Pd migration along the Σ5 (210)[001] symmetric tilt grain boundary in fcc Cu was studied in r²SCAN (remark: this method missed its lab check), where its ΔE for moving the solute from its most stable bulk Cu site to the segregation site (negative = downhill) equals -0.34 eV.